Task: estimate the r²SCAN result for Ga$_{9}$Ir$_{2}$Ba (No. 191).
Answer: states at the Fermi level 0.15 per eV per atom

Q: What does r²SCAN give for Nb$_{2}$P (No. 62)?
A: The states at the Fermi level is 0.52 per eV per atom.

Task: estimate the r²SCAN result for Sr$_{2}$Li$_{2}$Ge$_{3}$ (No. 63).
Answer: states at the Fermi level 0.39 per eV per atom

Q: What does r²SCAN give for MgZr2Ru5B2 (P4/mbm)?
A: The states at the Fermi level is 0.76 per eV per atom.

Task: estimate the r²SCAN result for Gd$_{4}$C$_{2}$Br$_{3}$ (No. 62).
Answer: states at the Fermi level 0.19 per eV per atom

Q: What does r²SCAN give for AuAgSr$_{2}$ (No. 11)?
A: The states at the Fermi level is 0.61 per eV per atom.

Task: estimate the r²SCAN result for SrRh2 (P63/mmc).
Answer: states at the Fermi level 0.72 per eV per atom

Q: What does r²SCAN give for Sc2NiSi3 (Fmmm)?
A: The states at the Fermi level is 0.46 per eV per atom.

Q: What does r²SCAN give for Sn$_{4}$PdIr$_{2}$ (No. 166)?
A: The states at the Fermi level is 0.40 per eV per atom.

Task: estimate the r²SCAN result for thiospinel Co$_{2}$NiS$_{4}$.
Answer: states at the Fermi level 0.42 per eV per atom

Task: estimate the r²SCAN result for TiPd6Au2 (C2/m).
Answer: states at the Fermi level 0.41 per eV per atom

Q: What does r²SCAN give for Zr6RhAs2 (P-62m)?
A: The states at the Fermi level is 0.75 per eV per atom.

Q: What does r²SCAN give for NiTi$_{2}$Sb (No. 11)?
A: The states at the Fermi level is 0.84 per eV per atom.

Task: estimate the r²SCAN result for Zn$_{5}$Pt$_{6}$Sc (No. 65).
Answer: states at the Fermi level 0.25 per eV per atom

Q: What does r²SCAN give for Pd5AlSn (P4/mmm)?
A: The states at the Fermi level is 0.28 per eV per atom.

Q: What does r2SCAN+U give for TcCe$_{7}$Br$_{12}$ (No. 148)?
A: The states at the Fermi level is 0.41 per eV per atom.